Computed values

r2SCAN-D4//ωB97X-D3(BJ) run on gas-phase dissociative ionization e⁻ + FeCpMe(CO)2 → FeMe(CO)2 + Cp⁺ + 2 e⁻ (remark: not checked against measurements; the double hybrid and the other functionals disagree; a ground state's spin is unsure) finished: thermodynamic energy threshold E_thr at 0 K = 12.17 eV
ωB97M-V//ωB97X-D3(BJ) run on gas-phase ion-pair formation e⁻ + YCp2H → YCpH⁺ + Cp⁻ + e⁻ (remark: not checked against measurements) finished: thermodynamic energy threshold E_thr at 0 K = 8.25 eV
B2GP-PLYP-D3(BJ)//ωB97X-D3(BJ) run on gas-phase dissociative ionization e⁻ + SbCl2(NEt2) → SbCl(NEt2)⁺ + Cl + 2 e⁻ (remark: not checked against measurements) finished: thermodynamic energy threshold E_thr at 0 K = 9.99 eV
CCSD(T)//ωB97X-D3(BJ) run on gas-phase dissociative electron attachment e⁻ + AsCl2(OiPr) → AsCl(OiPr)⁻ + Cl (remark: not checked against measurements) finished: thermodynamic energy threshold E_thr at 0 K = 2.00 eV
r2SCAN-D4//ωB97X-D3(BJ) run on gas-phase dissociative electron attachment e⁻ + YCp2(SiH3) → YCp2⁻ + SiH3 (remark: not checked against measurements) finished: thermodynamic energy threshold E_thr at 0 K = 2.17 eV
PBE0-D3(BJ)//ωB97X-D3(BJ) run on the gas-phase dissociative ionization e⁻ + NbPhF4 → NbPhF3 + F⁺ + 2 e⁻ (remark: not checked against measurements) finished: thermodynamic energy threshold E_thr at 0 K = 22.67 eV
ωB97M-V//ωB97X-D3(BJ) run on gas-phase dissociative ionization e⁻ + Ni(OH)(dmap) → Ni(OH)⁺ + dmap + 2 e⁻, dmap: 1-dimethylamino-2-propoxo (remark: not checked against measurements) finished: thermodynamic energy threshold E_thr at 0 K = 12.80 eV
PBE0-D3(BJ)//ωB97X-D3(BJ) run on gas-phase dissociative ionization e⁻ + In(NMe2)2 → In(NMe2) + NMe2⁺ (rearranged) + 2 e⁻ (remark: not checked against measurements) finished: thermodynamic energy threshold E_thr at 0 K = 6.48 eV
B2GP-PLYP-D3(BJ)//ωB97X-D3(BJ) run on gas-phase ion-pair formation e⁻ + LaCl3(NMe3) → LaCl2(NMe3)⁺ + Cl⁻ + e⁻ (remark: not checked against measurements) finished: thermodynamic energy threshold E_thr at 0 K = 7.13 eV
PBE0-D3(BJ)//ωB97X-D3(BJ) run on gas-phase dissociative ionization e⁻ + V(SMe)4 → V(SMe)3 + SMe⁺ (rearranged) + 2 e⁻ (remark: not checked against measurements) finished: thermodynamic energy threshold E_thr at 0 K = 10.60 eV
CCSD(T)//ωB97X-D3(BJ) run on the gas-phase dissociative ionization e⁻ + SiCl2(thf) → SiCl2 + THF⁺ + 2 e⁻, thf: tetrahydrofuran (remark: not checked against measurements) finished: thermodynamic energy threshold E_thr at 0 K = 10.22 eV
PBE0-D3(BJ)//ωB97X-D3(BJ) run on gas-phase dissociative ionization e⁻ + BMe2(NMe2) → BMe2 + NMe2⁺ (rearranged) + 2 e⁻ (remark: not checked against measurements) finished: thermodynamic energy threshold E_thr at 0 K = 10.97 eV